Simulation summary

compound  case  method  remark  ΔE_max of the proposed path vs. adsorbed reactant [eV]
reaction MoH2Cp2* → MoHCp2* + H* on Mo(321) precovered with 10.8 NH per nm²  surface cell area 1.67 nm²  r2SCAN+rVV10//rev-vdW-DF2  the same calculation in rev-vdW-DF2 missed its lab check on clean surfaces' barriers; a pose with a barely broken bond is lower; an adsorbed state may be short-lived; no saddle, as the path falls straight to the products; the top lies below the separated reactants or products  -0.27
SiH2Cl2(ads) → SiHCl2(ads) + H(ads) on Si-terminated NbSi2(10-12), CH3-precovered at 7.8 nm⁻²  surface cell area 1.53 nm²  r2SCAN+rVV10//rev-vdW-DF2  the same calculation in rev-vdW-DF2 missed its lab check on clean surfaces' barriers; the surface itself rearranges; it may split as it lands; the layer rearranges into a higher form than its reference, and a lower one may exist; may include a further rebuilding of the surface; the barrier may be far too high, as the top wasn't joined to the reactant; no saddle, as the path falls straight to the products  0.72
reaction Ni(tmeda)Cl* → NiCl* + tmeda* on Al-terminated NiAl(100)  tmeda: tetramethylethylenediamine  RPBE//rev-vdW-DF2  no saddle was found on the path  0.46
splitting of chemisorbed Co(CH2CHCH) into a cobalt adatom and adsorbed CH2CHCH on CoSi2(110) with a mixed cobalt/silicon termination  -  rev-vdW-DF2  this method missed its lab check; the barrier may be far too high, as the top wasn't joined to the reactant; no saddle, as the path falls straight to the products  0.44